Simulation summary

Calculations on Bi4NI in P3m1 with DFT (LDA) yield an energy of formation of 0.2 eV per atom.

Calculations on In2Sc2YN5 in I4mm with DFT (LDA) yield an energy of formation of -1.3 eV per atom.

Calculations on Zn11Cd6Eu2 in R-3m with PBE+U yield an energy of formation of -0.2 eV per atom.

With PET-MAD-S 1.6 (machine-learned potential), we obtain for Al3YB2N6 in P3m1 an energy of formation of -1.0 eV per atom.

Calculations on Ga2NAs in P3m1 with PBEsol+D3 (remark: doubtful: it includes the strain energy of another functional's geometry) yield an energy of formation of -0.1 eV per atom.

Calculations on ZrNb3O8 in Pmm2 with MACE-MPA-0 (machine-learned potential) yield an energy of formation of -2.7 eV per atom.

Calculations on ordered Al0.5Ga0.5P in Pmm2 with SevenNet-l3i5 (machine-learned potential) yield an energy of formation of -0.5 eV per atom.

With SevenNet-l3i5 (machine-learned potential), we obtain for Zn3Se2Te in Imm2 an energy of formation of -0.6 eV per atom.